Calculated properties

Compound & Symmetry & Case & Theory & Defect formation energy [eV] \\
\hline
CoPt2Al & P4/mmm & neutral Al-on-Pt antisite, 32-atom cell, from the pure elements & PET-OMat-S (machine-learned potential) & -0.49 \\
WPt6In & P4/mmm, tetragonal & neutral In antisite on the Pt site (In_Pt) (next to 4 In and 8 Pt), 32-atom host supercell, chemical potentials taken from the elemental phases & DFT-PBEsol & 0.93 \\